DFT results

According to HSE06, usovite-type Ba₂CaMnFe₂F₁₄ has a calculated energy band gap of 2.7 eV.

According to r2SCAN+U, GaUBr₅ (C2/c) has a volume of 39 Å3/atom.

At the r2SCAN+rVV10 shifted to the HSE06 gap level, Ca₂In₂S₅ (P3̄m1) shows an index of refraction at 589 nm for light polarized perpendicular to the c-axis of 2.34 and a c-axis refractive index at 589 nm of 2.53.

According to r2SCAN shifted to the HSE06 gap, TlAgZrSeS₂ (P2₁/m) has a refractive index for 589 nm light polarised at an angle of 4° to the a-axis of 3.07, a refractive index along the b axis at 589 nm of 3.38 and a refractive index at 589 nm for light polarized nearly perpendicular to the ab plane of 3.60.

At the r²SCAN level, α-ScO(OH) (Pnma) shows a VB1–VB2 splitting of 0.13 eV.

According to r2SCAN+rVV10, Ba₃SbO (Pm3̄m) has an O 2p electron count per atom (filled states) of 5.3 and a DOS-weighted average of E − EF over occupied O 2p states of -4.47 eV.

According to r²SCAN, Zr₂Si₂SeS (P4mm) has a bulk modulus K of 111 GPa.

At the r2SCAN+U level, KMnHP3O10 (C2/c) shows a formation energy from the elements of -2.3 eV/atom.

At the r²SCAN level, the 237Np Mössbauer spectrum of Li2LaNpO6 (R-3) shows an isomer shift (IS) at the Np site relative to NpAl₂ of -84 mm/s, a quadrupolar coupling constant at the Np nucleus of 20.00 mm/s, a main component Vzz of the EFG tensor at Np of 10.2 ×10²¹ V/m² and an EFG asymmetry parameter η at the Np site of 0.00.

According to r²SCAN, La₃Rh₉P₂ (P3̄m1) has a P 3p electron count per atom (filled states) of 3.3 and a DOS-weighted average of E − EF over occupied P 3p states of -5.42 eV.

At the HSE06 level, CoRu2O6 (Cmmm) shows a calculated energy band gap of 0.7 eV.

At the r2SCAN+rVV10 level, RbTl₃Np₂Se₆ (C2/m) shows an electron effective mass of 15.00 mₑ.

At the r²SCAN level, NbZnAl₂ (I4̄m2) shows a mean Bader basin volume V_Bader of Nb of 19.4 Å3, a mean Bader basin volume V_Bader of Zn of 17.0 Å3 and a mean Bader basin volume V_Bader of Al of 13.0 Å3.

According to r²SCAN, Sc₂GaB₂ (Cmmm) has a B 2p electron count per atom (filled states) of 2.6 and a DOS-weighted average of E − EF over occupied B 2p states of -3.60 eV.

At the r²SCAN level, Y2Sn3Sb (I41/amd) shows a hyperbolic window width of 0.00 eV and an average imaginary part of the interband relative permittivity (800–2500 nm) of 42.

At the r²SCAN level, ordered Mg₀.₅Zn₁.₅Hf (P4/mmm) shows a Hf 5d electron count per atom (filled states) of 3.6, a DOS-weighted average of E − EF over occupied Hf 5d states of -1.81 eV, a Zn 3d electron count per atom (filled states) of 9.9 and a DOS-weighted average of E − EF over occupied Zn 3d states of -7.37 eV.